Simulation summary

formula, symmetry, system, method, remark, isotropic component of the ¹⁷⁷Hf hyperfine tensor [MHz], axial part (A∥ − A_iso)/2 of the ¹⁷⁷Hf hyperfine tensor [MHz]
HfO2, Pca21, "Ti on Hf's site next to Zr on Hf's site, charge +1, spin 1/2, about C1 symmetry, nucleus: Hf with 7 O at 2.09 to 2.23 Å, 2.14 Å from the atom with the most spin", r²SCAN on HSE06 geometries, "hardly checked against measurements for such a metal; a lower, rearranged state exists; the electron may be partly the host's own; the isotropic part lacks core polarization", -17.4, -0.51